DFT results

Calculations on neutral antisite Ga on the In sublattice (Ga(In)) (site 2 of 3) in ordered Sc0.125In0.75Ga0.125N [C2/m] (32-site supercell) with AM05 (remark: doubtful: the cells may differ in a second way, such as a distortion that only some of them made, so their differences needn't come from the stated change) yield a calculated largest energy gap near the Fermi level of 0.489 eV and a calculated energy gap between occupied and unoccupied states of 0.489 eV.

Calculations on O-site H (H(O)) in Ca4AsBiO [I4mm] (1/5 substitution) with DFT-HSE06 yield a calculated largest energy gap near the Fermi level of 1.316 eV, a calculated energy gap between occupied and unoccupied states of 0.333 eV, a total magnetic moment per cell of 1 Bohr magnetons and a largest local spin magnetic moment μ_spin of 0.087 Bohr magnetons.

Calculations on LiThNSe [R-3m] with MN15 yield a calculated largest energy gap near the Fermi level of 4.120 eV and a calculated energy gap between occupied and unoccupied states of 4.120 eV.

Calculations on Mg3Cd2HgTe6 [Cm] with DFT (LDA) yield a calculated largest energy gap near the Fermi level of 1.010 eV and a calculated energy gap between occupied and unoccupied states of 1.010 eV.

In the lab, undoped LiInS2 (orthorhombic, Pna21) shows a band gap of 3.57 eV (direct). With DFT-HSE06, we obtain for a neutral S vacancy (V(S)) (site 1 of 2) in orthorhombic LiInS2 (32-site supercell) a calculated largest energy gap near the Fermi level of 3.054 eV and a calculated energy gap between occupied and unoccupied states of 3.054 eV.

Calculations on Al7GeC4O4 [C2/m] (two widely spaced dopants) with DFT-HSE06 yield a calculated largest energy gap near the Fermi level of 1.771 eV and a calculated energy gap between occupied and unoccupied states of 1.771 eV.

Calculations on Ni substituting for Mn in Rb2MnF4 [C2/m] (1 in 4) with DFT-PBEsol (remark: doubtful: it relaxed to a cell whose proportions differ from the given one's by over 8%) yield a calculated largest energy gap near the Fermi level of 1.141 eV and a calculated energy gap between occupied and unoccupied states of 0.680 eV.

Calculations on a neutral P vacancy (V(P)) (site 1 of 3) in ordered AlP0.5As0.5 [C2] (36-site supercell) with DFT-PBEsol yield a calculated largest energy gap near the Fermi level of 0.451 eV and a calculated energy gap between occupied and unoccupied states of 0.000 eV.

Calculations on Sr2CoNbO6 [Fm-3m] with DD-RSH-CAM yield a calculated largest energy gap near the Fermi level of 5.588 eV and a calculated energy gap between occupied and unoccupied states of 5.588 eV.

As measured, undoped As2Se3 (monoclinic, P21/c) has an optical gap of 2.0 eV (single crystal, 10 K, direct-transition fit to absorption edge). Calculations on As-site Co (Co(As)) (site 1 of 2) in monoclinic As2Se3 [P21/c] (1/16 substitution) with CAM-B3LYP yield a calculated largest energy gap near the Fermi level of 4.578 eV and a calculated energy gap between occupied and unoccupied states of 4.578 eV.

With r2SCAN+rVV10, we obtain for Mn substituting for Y in Y3ScO6 [R-3] (16.7% Mn) a calculated largest energy gap near the Fermi level of 1.621 eV and a calculated energy gap between occupied and unoccupied states of 1.621 eV.

With DFT-HSE06, we obtain for a neutral O vacancy (V(O)) in CaLu2O4 [Fd-3m] (28-site supercell) a calculated largest energy gap near the Fermi level of 3.182 eV and a calculated energy gap between occupied and unoccupied states of 2.150 eV.